First-principles data

Q: What does rVV10 give for TaWO4 [P-6m2]?
A: The a is 2.929 Å and the lattice parameter c is 9.819 Å.

Task: estimate the GGA-PBEsol result for a (11-20)-oriented NbAlMo surface [P3m1] (d$_{slab}$ = 11.3 Å).
Answer: E$_{surf}$ 2.36 J m-2

Q: What does MACE-MPA-0 (machine-learned potential) give for ordered Ta$_{0.5}$Nb$_{0.5}$P [Pmm2]?
A: The bulk modulus B is 211 GPa.

Task: estimate the SCAN result for the (110) surface of AlN [Fm-3m] (8.6 Å film).
Answer: VBM depth below vacuum 4.73 eV
In experiments on AlN (P63mc), the ionisation energy is 9.5 eV (air-exposed epitaxial film, unchanged after sputter and anneal, synchrotron ARUPS).

Task: estimate the GGA-PBE result for a neutral aluminum vacancy defect (VAl) in InAlO$_{3}$ [P6$_{3}$/mmc] (supercell of 30 atoms).
Answer: mean outward displacement of first-shell atoms from the defect site 0.224 Å and maximum host-atom displacement Δr$_{max}$ 0.282 Å

Q: What does GGA-PBEsol give for the (100) surface of InGa2B2P5 [I-4m2] (5.4 Å film)?
A: The calculated electronic band gap is 0.00 eV.

Task: estimate the GGA-PBEsol result for ordered Hf$_{0.5}$Zr$_{0.5}$N [C2/m].
Answer: atomic volume 11.6 Å³ per atom

Task: estimate the PET-OMAD-S (machine-learned potential) result for a (11-20)-oriented BaSn$_{5}$ surface [P6/mmm] (d$_{slab}$ = 8.0 Å).
Answer: E$_{surf}$ 0.46 J m-2

Task: estimate the PBE+D3(BJ) result for a neutral niobium vacancy defect (VNb) in NbWS$_{4}$ [P-6m2] (supercell of 24 atoms).
Answer: mean outward displacement of first-shell atoms from the defect site 0.028 Å and maximum host-atom displacement Δr$_{max}$ 0.060 Å

Task: estimate the r²SCAN result for a neutral sulfur vacancy defect (VS) in MnS [Cmc2$_{1}$] (32-atom cell, S-rich growth conditions) (remark: doubtful: it includes the strain energy of another functional's geometry).
Answer: E$_{f}$ 3.94 eV

Task: estimate the PBEsol+D3 result for neutral interstitial oxygen ($\mathrm{O_{i}}$) in 3R-AgGaO$_{2}$ (supercell of 28 atoms).
Answer: total magnetic moment per cell 2 Bohr magnetons and largest on-site spin moment 0.415 Bohr magnetons

Task: estimate the GGA-PBE result for TiHfTaNbO8 [P-1].
Answer: net magnetic moment μ 0.15 μ_B/atom